Calculated properties

[hybrid DFT (HSE06)] O atom in an interstitial position near the boundary between orthorhombic HfO₂(100) and amorphous SiO₂, 0.5 Å into the amorphous SiO2 from interface 1, bonded to 1 Hf + 1 O at charge +1, bonded to 1 Hf + 1 Si at charge -2 (remark: one site in one model): total spin magnetic moment (q = -2) = 0.00 Bohr magnetons, distance from the O atom to its nearest bonded neighbor, Si, in the -2 charge state = 1.592 Å, IAO charge of the O atom, charge state -2 = -0.89 e
[r²SCAN+rVV10//rev-vdW-DF2] reaction Co(acac)3* → Co(CH3C(O)CHC(CH2)O)(acac)2* + H* on Co/Si-terminated CoSi(100) precovered with 1.9 N(CH3)2 per nm², 1.56 nm² cell, acac: acetylacetonate (remark: the same calculation in rev-vdW-DF2 missed its lab check on clean surfaces' barriers; the energy of spin polarization is rev-vdW-DF2's; any barrier to entering the layer is left out; the slab's lower magnetic state isn't used): transition-state energy referenced to the vapor-phase reactant = -0.85 eV
[rev-vdW-DF2] unpassivated (101̄0) face of wurtzite ZnO, ordered monolayer of the carboxylic acid C19H38O2 (R-COOH → RCOO* + H*, R = octadecyl, H* on a surface anion), 2.98 molecules per nm², 1 per cell (remark: not checked against measurements): per-molecule reaction energy ΔEr (from the uncoated surface and gaseous reactant, ΔEr < 0 favorable) = -3.67 eV, ΔE_rxn per unit area (vs uncoated surface + gas, negative if exothermic) = -11.0 eV/nm²
[rev-vdW-DF2//r²SCAN+rVV10] adsorbed GaCl₃ on a bare monoclinic ZrO₂ (1̄11) surface, coverage 0.75 per nm², intact (remark: not checked against measurements; counts from the monomer, though the vapour can be largely dimers): electronic adsorption energy ΔE_ads, exothermic negative = -2.51 eV
[RPBE//rev-vdW-DF2] reaction Ni(CH2CHCH2)(Cp)* + H* → Ni(CH2CHCH2)* + CpH* on Al-terminated NiAl(100) (remark: only an estimate, as no saddle converged): transition-state energy relative to the separately adsorbed reactants = 0.77 eV
[rev-vdW-DF2//r²SCAN+rVV10] CuBr (bulk) in F-43m, etch reaction CuBr(s) + Hacac(g) → Cu(acac)(g) + HBr(g) (remark: only r2SCAN+rVV10 has a lab check's verdict): overall reaction energy, normalised to the number of atoms removed = 2.57 eV
[r²SCAN+rVV10] vitreous Al₃O₃N, reaction Al-O + H2 → Al-H + H-O of one molecule with one Al-O bond, at one 1.79 Å bond picked as typical, with the attacked Al bonded to 2 O and 2 N, and the leaving O to 3 Al at angles of 119° and 139° to the bond, with the molecule beside it, before it reacts (remark: a learned potential made the glass): Bader charge on the attacked Al atom = 2.44 e, leaving O Bader charge = -1.67 e, Bader charge of the molecule-derived attacking H = -0.09 e, QTAIM charge of the transferred H atom = 0.03 e
[DFT-PBEsol] (1̄11) facet of monoclinic HfO₂ hydroxylated to 2.3 terminal and 2.3 bridging OH sites per nm², band of the bend of OH bonded to two Hf (the highest in wavenumber of 3 such; one mode per cell) at the reacting site after the step O-H* + MoO2Cl2 → O-MoO2Cl* + HCl, 1.3 nm² cell (remark: not checked against measurements; the product may have lower forms): IIR per cell (E ⊥ surface) = 0.6 km/mol
[DD-PBE0 on HSE06 geometries] α-Al2O3 in R-3c, Ga on Al's site next to interstitial O, charge -1, spin 1/2, about C1 symmetry, nucleus: Al with 7 O at 1.86 to 2.15 Å, 1.98 Å from the atom with the most spin, mean of 2 alike (remark: this charge is never the stable one; the isotropic part lacks core polarization): isotropic hyperfine parameter a for ²⁷Al = -34.3 MHz, ²⁷Al dipolar hyperfine coupling b (A∥ = a_iso + 2b) = 0.84 MHz
[PBEsol on rescaled r²SCAN geometries] WSi2 in I4/mmm, free-standing 2.95 nm thick (110) film, 13 atomic layers, 300 K, current along [1-10] (remark: not checked against measurements): ballistic conductance per unit width at E − EF = -0.2 eV = 11.0 G₀/nm, ballistic conductance per unit width at E − EF = -0.1 eV = 10.1 G₀/nm, ballistic conductance per unit width at E − EF = +0.1 eV = 11.3 G₀/nm, ballistic conductance per unit width at E − EF = +0.2 eV = 11.6 G₀/nm
[optB88-vdW//rev-vdW-DF2] H* on chd-precovered Ru(101̄5) (1.8 chd nm⁻²), 1.69 nm² cell, chd: 1,3-cyclohexadiene (remark: the same calculation in rev-vdW-DF2 missed its lab check on clean surfaces; the clean surface's cell may differ in width): adsorption energy difference from the bare surface (positive if weaker) = 0.03 eV
[optB86b-vdW on r²SCAN geometries] ScAl in Pm-3m, Sb migration by the vacancy mechanism, on Sc's site, paired with a vacancy of Sc (remark: not checked against measurements; the whole cell distorts, so it may depend on the cell's size; an upper bound; activation energies built on it missed their lab check): barrier to long-range 3D migration = 1.39 eV, energy of the highest solute–vacancy exchange transition state above the lowest-energy solute–vacancy pair = 1.19 eV
[binary-encounter-Bethe (BEB) theory on G0W0 levels//ωB97X-D3(BJ)] gaseous TaF4(NH2), name: amidotetrafluorotantalum (remark: not checked against measurements): total electron-impact ionization cross section at 100 eV = 11.0 Å², total electron-impact ionization cross section at 200 eV = 9.93 Å², total electron-impact ionization cross section at 500 eV = 6.46 Å², total electron-impact ionization cross section at 1000 eV = 4.09 Å²
[transition-state theory on r²SCAN+rVV10] Ta(110) with a terrace F coverage of 7.3 nm⁻², etch step *TaO + *F → TaOF(g) (the Ta is an adatom, and takes F from the terrace), 1.23 nm² cell (remark: not checked against measurements; the products lie above the transition state): log10 of the rate constant for crossing the barrier (in s⁻¹) at 25 °C = 3.5, log10 of the rate constant for crossing the barrier (in s⁻¹) at 250 °C = 7.8, log10 of the rate constant for crossing the barrier (in s⁻¹) at 600 °C = 10.1
[PBE0-D3(BJ)/SMD//B3LYP-D4 with no outer waters] aqueous conversion of [Ce(C5H7O2)(H2O)6]³⁺ (square antiprismatic, singlet, ligand bound by 2 carbonyl O) to [Ce(C5H7O2)(H2O)7]³⁺ (capped square antiprismatic, singlet, ligand bound by 2 carbonyl O), balanced by liquid water; ligand, in any protonation state: acetylacetonate (remark: not checked against measurements): standard ΔG at 25 °C = 6.2 kJ mol⁻¹
[RPBE//rev-vdW-DF2] reaction 1/3 Ru3(CO)12(g) + Al(CH3)3(g) → RuAl(s) + 3/2 C2H6(g) + 4 CO(g) (remark: this method missed its lab check, putting depositions too far uphill): electronic contribution to the reaction energy = 0.61 eV, reaction Gibbs energy at 200 °C with all gaseous species at partial pressures of 1 bar = -2.01 eV, reaction Gibbs energy at 300 °C with all gaseous species at partial pressures of 1 bar = -2.52 eV, reaction Gibbs energy at 400 °C with all gaseous species at partial pressures of 1 bar = -3.03 eV